crystal  space group  case  theory  remark  result
CoAl  Pm-3m, cubic  free-standing 3.02 nm thick (111) film, 37-layer slab, Al-terminated on both sides  DFT (PBEsol)  not checked against measurements  excess energy over the bulk crystal (0 K, surplus atoms referred to Al metal) 0.092 eV/atom; excess energy per nominal surface area (0 K, surplus atoms referred to Al metal) 1.97 J/m²
Al  Fm-3m  free-standing 1.58 nm diameter [111] nanowire, 85 atoms per repeat  PBEsol on rescaled r²SCAN geometries  not checked against measurements  excess energy over the bulk crystal (0 K) 0.303 eV/atom; excess energy per nominal surface area (0 K) 1.19 J/m²
Co  Fm-3m, cubic  free-standing 0.49 nm thick (110) film, 4 monolayers  r²SCAN on rescaled PBEsol geometries  not checked against measurements  excess energy over the bulk crystal (0 K) 0.729 eV/atom; excess energy per nominal surface area (0 K) 2.68 J/m²
Al3Sc  Pm-3m, cubic  free-standing 4.95 nm thick (111) film, 21 monolayers  PBEsol on rescaled r²SCAN geometries  not checked against measurements  excess energy over the bulk crystal (0 K) 0.059 eV/atom; excess energy per nominal surface area (0 K) 1.39 J/m²
IrAl  Pm-3m, cubic  free-standing 1.82 nm thick (111) film, 21-layer slab, Al-terminated on both sides  PBEsol on rescaled r²SCAN geometries  not checked against measurements  excess energy over the bulk crystal (0 K, surplus atoms referred to Al metal) 0.135 eV/atom; excess energy per nominal surface area (0 K, surplus atoms referred to Al metal) 1.46 J/m²
RhAl  Pm-3m  free-standing 2.32 nm thick (110) film, 11 atomic layers  r2SCAN meta-GGA  not checked against measurements  excess energy over the bulk crystal (0 K) 0.140 eV/atom; excess energy per nominal surface area (0 K) 1.96 J/m²
NiSi2  Fm-3m, cubic  free-standing 1.86 nm thick (111) film, 18-atomic-layer slab, Si-terminated on both sides, unrelaxed spacing of 0.78 Å to the subsurface Ni layer  r2SCAN meta-GGA  not checked against measurements  excess energy over the bulk crystal (0 K) 0.100 eV/atom; excess energy per nominal surface area (0 K) 1.15 J/m²
Cu  Fm-3m, cubic  free-standing 0.83 nm thick (111) film, 4 monolayers  PBEsol on rescaled r²SCAN geometries  not checked against measurements  excess energy over the bulk crystal (0 K) 0.276 eV/atom; excess energy per nominal surface area (0 K) 1.61 J/m²
Al3Ti  I4/mmm  free-standing 0.44 nm thick (101) film, D022 structure, 5 atomic layers, both faces Al-terminated and cut 0.87 Å above the next Al layer  RPBE on rescaled r²SCAN geometries  not checked against measurements  excess energy over the bulk crystal (0 K, surplus atoms referred to Al metal) 0.666 eV/atom; excess energy per nominal surface area (0 K, surplus atoms referred to Al metal) 1.45 J/m²
Pt  Fm-3m, cubic  free-standing 1.36 nm thick (111) film, 6 monolayers  DFT (PBEsol)  not checked against measurements  excess energy over the bulk crystal (0 K) 0.253 eV/atom; excess energy per nominal surface area (0 K) 1.83 J/m²
NiSi  Pnma  free-standing 1 nm diameter [010] nanowire, 22 atoms per repeat, as Ni11Si11  r2SCAN meta-GGA  not checked against measurements  excess energy over the bulk crystal (0 K) 0.657 eV/atom; excess energy per nominal surface area (0 K) 2.21 J/m²
ZrN  Fm-3m  free-standing 0.62 nm diameter [111] nanowire, 20 atoms per repeat, as Zr10N10  r2SCAN meta-GGA  not checked against measurements; magnetic here, unlike the bulk, perhaps spuriously  excess energy over the bulk crystal (0 K) 1.296 eV/atom; excess energy per nominal surface area (0 K) 2.68 J/m²